According to PBE, Cd2InGaO5 (P63/mmc) has a formation enthalpy of -1.4 eV atom⁻¹.
According to r²SCAN, LaYAl2O6 (P4/mmm) (remark: doubtful: it includes the strain energy of another functional's geometry) has a formation enthalpy of -3.5 eV atom⁻¹.
According to optB88-vdW, Zr3TaC4 (Pm-3m) (remark: doubtful: it includes the strain energy of another functional's geometry) has a formation enthalpy of -1.0 eV atom⁻¹.
According to PET-OMat-S (machine-learned potential), Ge2Sb2Se2Te3 (Cm) has a formation enthalpy of -0.1 eV atom⁻¹.
According to WC, Sr2TiSnO6 (P4/mmm) (remark: doubtful: it includes the strain energy of another functional's geometry) has a formation enthalpy of -2.8 eV atom⁻¹.
At the MS2 level, Ni2GeSi (Pmm2) shows a formation enthalpy of -0.3 eV atom⁻¹.
According to PW91, GeTi3O8 (Cmmm) (remark: doubtful: it includes the strain energy of another functional's geometry) has a formation enthalpy of -2.7 eV atom⁻¹.
At the LDA level, SnCdO2 (P4/nmm) shows a formation enthalpy of -1.1 eV atom⁻¹.